{"formula": "ZrO2 + 3.12 at.% Ca + 3.12 at.% Mo (cation basis), orthorhombic Pbca, antipolar", "case": "fully relaxed, single Zr30CaMoO64 SQS", "xc": "HSE06 on r2SCAN+rVV10 geometries", "remark": "not checked against measurements", "ΔE_HOMO relative to the polar Pca2_1 phase, aligned at the anions [eV]": -0.13, "conduction band edge relative to that of the polar Pca21 phase, with levels aligned at the anions [eV]": -0.05}
{"formula": "hydrogenated amorphous silicon carbide (a-SiC:H, 42 at.% H, Si40C44H60 cell)", "case": "reaction Si-Si + NH3 → Si-NH2 + H-Si of one molecule with one Si-Si bond, minimum over the sampled bonds of this type", "xc": "r2SCAN+rVV10", "remark": "barely checked against measurements; the glass is a bond-switching model; probably about 0.2 eV too low, to judge by coupled cluster on molecules", "barrier height ΔE‡ relative to the infinitely separated molecule and glass [eV]": 1.43}
{"formula": "the gas-phase dissociative electron attachment e⁻ + Se(NCO)2 → Se(NCO)⁻ + NCO", "xc": "B2GP-PLYP-D3(BJ)//ωB97X-D3(BJ)", "remark": "not checked against measurements", "reaction threshold energy from thermochemistry at 0 K [eV]": -0.01}
{"formula": "Si-terminated IrSi(011) with one Ir atom replaced by Si at a depth of 0.6 Å", "case": "shortest axis b, longest axis c, silicon relaxes out of the lattice site", "xc": "RPBE on rescaled rev-vdW-DF2 geometries", "remark": "the same calculation in rev-vdW-DF2 missed its lab check on pure metals; metastable, as the impurity lies lower away from the site; reference state: a whole plane shifted sideways, so it may depend on the slab's size", "E_segr from a like site at 3.5 Å depth to this site (negative if exothermic) [eV]": -0.49}
{"formula": "substitutional Cl at the O site in a-InGaZnO with In:Ga:Zn = 1:4:1", "case": "on O site, pre-defect bond distances to Ga/Zn/In = 1.91/1.92/2.44 Å", "xc": "HSE06 (relaxed in HSE06)", "remark": "a learned potential made the glass; not checked against measurements; one site in one model; includes a lasting rearrangement of the glass", "(+/-) CTL below the CBM [eV]": -1.04}
{"formula": "gas-phase reaction Si3H8 → Si(SiH3)2 + H2", "xc": "transition-state theory on PBE0-D3(BJ)", "remark": "not checked against measurements; the saddle lies below the separated products", "log10 of the HPL rate constant k∞ in s⁻¹ at 200 °C": -8.9, "log10 of the HPL rate constant k∞ in s⁻¹ at 300 °C": -4.3, "log10 of the HPL rate constant k∞ in s⁻¹ at 400 °C": -1.4}
{"formula": "bare Ru(0001)", "case": "trimethylaluminium adsorbed on a full inhibitor layer of aniline (bound by aniline → C6H6N* + ½ H2; 1.9 per nm²), 1.57 nm² cell", "xc": "transition-state theory on rev-vdW-DF2//r2SCAN+rVV10", "remark": "not checked against measurements; with estimated vibrations", "Arrhenius desorption activation energy of the intact molecule at 250 °C [eV]": 1.34, "log10 of the first-order rate constant for molecular desorption in s⁻¹ at 150 °C": 2.5, "log10 of the first-order rate constant for molecular desorption in s⁻¹ at 250 °C": 5.6, "log10 of the first-order rate constant for molecular desorption in s⁻¹ at 350 °C": 7.7}
{"formula": "gas-phase dissociation PMe2(iPr) → PMe2 + iPr", "xc": "r2SCAN-D4//ωB97X-D3(BJ)", "remark": "not checked against measurements", "energy required to break the bond at T = 0 K [eV]": 2.55}